a collision-limit estimate on ωB97M-V//PBE0-D3(BJ) predicts that the gas-phase reaction ScCl2Br → ScCl2 + Br (remark: not checked against measurements) has an upper bound on log10(k∞/s⁻¹) at 200 °C of -29.3, an upper bound on log10(k∞/s⁻¹) at 300 °C of -21.3 and an upper bound on log10(k∞/s⁻¹) at 400 °C of -15.7. DFT-PBEsol predicts that a (110) superlattice of rock-salt MgO and CaO (2 and 2 cation planes in turn, stress-free, space group Pmmn, pseudocubic axes a ≤ b, single domain at 0 K and fixed strain) (remark: not checked against measurements; r2SCAN+rVV10 misses the rise in permittivity seen in real (Be,Mg)O films) has an isotropic average of the static dielectric tensor of 22.4, a static dielectric constant perpendicular to the layers of 12.8, a static dielectric constant along a of 13.2, a b-axis static dielectric constant of 13.2 and a c-axis static κ of 40.8. DFT-r2SCAN gives a Si-vacancy complex (V_C–Si_C) in diamond (carbon) (in its lowest form at each charge) a lowest eigenvalue of the elastic dipole tensor in charge state -1, with the Fermi level at the VBM (positive for lattice expansion) of -21.9 eV, a median eigenvalue of P_ij for q = -1 and E_F = E_v (positive = lattice expansion) of 20.9 eV and a largest principal value of the elastic dipole tensor in charge state -1 with the Fermi level at the VBM (positive for lattice expansion) of 26.8 eV. DFT-HSE06 predicts that free-standing monolayer 2H-MoS2 has a computed forbidden energy gap of 2.22 eV. HSE06 on r²SCAN geometries gives P63mc 4H-SiC with 2.78% Ga occupancy of the C sublattice (1.3×10²¹ cm⁻³) (periodic array of neutral dopants, site beside 4 Si (hexagonal), at the undoped r2SCAN lattice, site symmetry 3m, no spin-orbit coupling) (remark: not checked against measurements; another form is close in energy, and other methods may prefer it; one dopant per cell can't show mixed charge states) a number of delocalized host-band carriers per dopant atom of 0.00. r²SCAN + Landauer transport predicts that the fcc Cu(111) / L12 Zr3Al(111) junction (listed from the bottom up, matched at 19:3 surface cells, strained by up to 1.4%, each crystal's close-packed rows turned from the last one's by 7°) (remark: this method missed its lab check on sharp joins of pure metals; an idealized interface) has a specific resistance (resistance × area) of 1.72 fΩ m², an average electron reflection coefficient, incident from the bottom Cu of 72.2 %, a mean electron reflection probability for incidence from the upper Zr3Al of 34.7 % and an area-normalised Landauer conductance, G/A of 0.3108 ×10¹⁵ S/m². DFT-r2SCAN gives an O monovacancy (V_O) in quartz (silica) (P3221) (in its lowest form at each charge) (remark: not checked against measurements) a lowest eigenvalue of the elastic dipole tensor in charge state +2, with the Fermi level at the VBM (positive for lattice expansion) of -4.3 eV, a median eigenvalue of P_ij for q = +2 and E_F = E_v (positive = lattice expansion) of -0.9 eV and a largest principal value of the elastic dipole tensor in charge state +2 with the Fermi level at the VBM (positive for lattice expansion) of 3.2 eV. ωB97X-D3(BJ) predicts that gaseous CMe2 (name: dimethylcarbon) (remark: a ground state's spin is unsure) has a C-C distance (center to ligand) of 1.472 Å and a C-C-C angle (at the central atom) of 112 degrees. scalar-relativistic r²SCAN predicts that the Al–W pair (neutral atoms, isolated) (lowest electronic state found, the interaction energy over the bare nuclei's repulsion) (remark: not checked against measurements; lacks spin-orbit coupling, which matters here) has a screening function φ(0.9 Å) of 0.0116, a screening function φ(1 Å) of 0.00828, a screening function φ(1.1 Å) of 0.00586, a screening function φ(1.2 Å) of 0.00411, a screening function φ(1.3 Å) of 0.00289 and a screening function φ(1.4 Å) of 0.00203. scalar-relativistic MP2 predicts that the S–Ba pair (neutral atoms, isolated) (lowest electronic state found, relative to the separate atoms) (remark: not checked against measurements) has a two-body interaction energy at 1.5 Å separation of 22.46 eV, a two-body interaction energy at 1.6 Å separation of 14.26 eV, a two-body interaction energy at 1.8 Å separation of 4.305 eV, a two-body interaction energy at 2 Å separation of -0.766 eV and a two-body interaction energy at 2.2 Å separation of -3.159 eV. ωB97M-V//PBE0-D3(BJ) predicts that the gas-phase reaction Sn(dmamp)2 + NH3 → Sn(NH2)(dmamp) + Hdmamp (dmamp: 1-dimethylamino-2-methyl-2-propoxo) (remark: not checked against measurements; the saddle lies below the separated products; the barrier from the reactants' complex may be much higher) has a H_TS − ΣH(separated reactants) at 298 K, one step of 58.0 kJ/mol, a one-step Gibbs free energy barrier at 298 K and 1 bar relative to the separated reactants of 103 kJ/mol, a one-step Gibbs free energy barrier at 500 K and 1 bar relative to the separated reactants of 134 kJ/mol and a one-step Gibbs free energy barrier at 700 K and 1 bar relative to the separated reactants of 165 kJ/mol. DFT (LDA) gives polar orthorhombic (Pca21) HfO2 ((111) film at 0% biaxial strain, uniform polarization reversal with the polar and spacer layers swapping roles) (remark: not checked against measurements; another path to the same state is lower) a ferroelectric switching energy barrier of 116.8 meV per formula unit.